Computed values

WC gives La3YLu4O12 [#6] (remark: doubtful: it includes the strain energy of another functional's geometry) an energy of mixing from LaLuO3 and YLuO3 in the Pnma structure of 6.055 meV/atom.